First-principles data

Formula & Space group & System & observed & Theory & Result \\
\hline
Ag2Se3Si & Cmc21 & (100) surface plane, film 12.0 angstroms in thickness & - & hybrid DFT (HSE06) & electron affinity (EA) 3.86 eV \\
cobalt aluminide (CoAl) & P213 & - & CoAl (CsCl type, Pm-3m): bulk modulus = 162 GPa & PET-OMat-S (machine-learned potential) & bulk modulus B0 158 GPa \\